With DFT (PBEsol), we obtain for AlMgScTe4 (I-4, #82) (+0.5% axial strain in the [110] direction) a m_e* of 0.51 m₀.